Q: What does PBEsol give for V_Ta⁰ in orthorhombic TiTaAl2 in Pmmm (supercell of 32 atoms)?
A: The average outward displacement of the defect's nearest neighbors is -0.023 Å and the maximum host-atom displacement Δr_max is 0.026 Å.

Task: estimate the PBE result for trigonal B4N2PAs in P3m1.
Answer: Debye temperature from elastic wave velocities 915.4 K

Task: estimate the PET-OMat-S (machine-learned potential) result for the (100) surface of Pb2SSe in P4/nmm (8.6 Å film).
Answer: specific surface energy 0.22 J m-2

Q: What does PBE give for B3 AlSb (1 1 0) (11.0 Å thick layer)?
A: The ionization energy is 4.83 eV.
Experimentally, it has an ionisation energy of 5.22 eV (single crystal, (110) face, 2e+17 carriers per cm³, 300 K, p-type, photoemission threshold).

Q: What does PBEsol give for monoclinic TiNbGe2Si2 in C2?
A: The lattice parameter a is 4.878 Å, the b lattice parameter is 8.428 Å, the lattice constant c is 4.986 Å, the volumetric mass density is 6.355 g cm⁻³, the mean NN distance is 2.578 Å and the lattice angle β of the conventional cell is 119.3 deg.

Q: What does PBEsol give for tetragonal MnFeAl2Sn2 (0 0 1) in P-4m2 (6.0 Å thick layer)?
A: The specific surface energy is 1.02 J m-2.

Task: estimate the MACE-MPA-0 (machine-learned potential) result for the (001) surface of TaW2 in Fmmm (6.7 Å film).
Answer: specific surface energy 3.33 J m-2

Task: estimate the AM05 result for orthorhombic Fe2Co in Fmmm.
Answer: D(E) averaged from about 0.2 eV below to about 0.2 eV above EF 0.798 states/eV per atom, mean Fermi speed 3.478 10⁵ m/s, DOS spin polarization near EF -30.50 % and largest on-site spin moment 2.451 μ_B

Q: What does LDA give for the (11-20) surface of GaAlNP in P3m1 (8.7 Å film) (remark: doubtful: it includes the strain energy of another functional's geometry)?
A: The specific surface energy is 0.58 J m-2.

Q: What does LDA give for I_Se (next to 2 Ti and 1 Zr) in a sheet of ZrTiSe2Te2 (8.33% I doping) (remark: doubtful)?
A: The D(E) averaged from about 0.4 eV below to about 0.4 eV above EF is 0.375 states/eV per atom.

Task: estimate the PBE result for tetragonal LaMnFeGe2 in I-4m2.
Answer: atomic volume 18.0 A^3/atom

Task: estimate the PBE result for Pb_Al in tetragonal Zr2AlAsTe2 in P-4m2 (substituted fraction x = 1/4).
Answer: lattice parameter a 3.921 Å, lattice constant c 8.742 Å and doped-site bond distance d_avg, averaged over the 8 nearest neighbours 2.954 Å

Q: What does PBE+rVV10L give for a sheet of rhombohedral BiSbTe3 in R3m (layer count 1)?
A: The ionization energy is 5.11 eV.

Q: What does PW91 give for FeB-type HfSi (1 0 0) (13.8 Å thick layer)?
A: The D(E) averaged from about 0.2 eV below to about 0.2 eV above EF is 0.473 states/eV per atom.

Task: estimate the PBEsol result for V_Te⁰ (next to 3 Sb) in a sheet of MnBiSbTe4 (supercell of 28 atoms).
Answer: thickness excluding van der Waals radii 10.57 Å, average outward displacement of the defect's nearest neighbors -0.128 Å and maximum host-atom displacement Δr_max 0.143 Å

Task: estimate the PET-OMAD-S (machine-learned potential) result for orthorhombic Mo2Re (1 0 0) in Fmmm (4.7 Å thick layer).
Answer: specific surface energy 3.63 J m-2